First-principles data

Formula; System; Theory; net unpaired spin on all silver atoms combined [electrons]; net unpaired spin on all carbon atoms combined [electrons]
cubic diamond (C); substitutional silver impurity, charge state -2, total spin 1/2, point group approx. Cs; PBEsol on HSE06 geometries; 0.21; 0.79